First-principles data

Formula	System	Theory	Remark	Reverse activation barrier from the separately adsorbed products [eV]
CH₃CH₂I* dissociation to CH₂CH₂I* + H* on C₂H₅/Ru(0001) with 4.9 C₂H₅ species/nm²	1.02 nm² cell	rev-vdW-DF2	this method missed its lab check on clean surfaces' barriers; an adsorbed state may be short-lived; the layer has a lower arrangement that the search missed; the barrier may be too high, as the path starts above the reactants' lowest state; the search may have missed a lower arrangement of the layer	0.63